DFT results

compound  symmetry  functional  result
SnO(SO4)  No. 15  r²SCAN+rVV10  density ρ 4.23 g/cm³; cohesive energy of the solid 4.54 eV/atom
La-Dy-Al-Sn compound La10Dy2Al3Sn  No. 6  r²SCAN  heat of formation -0.3 eV/atom
La2N  R-3m  GGA-PBEsol  density ρ 6.38 g/cm³; density of states at the Fermi level 1.05 per eV per atom
Y2Au2Pb  P42/mnm  r²SCAN  volume 24 Å³/atom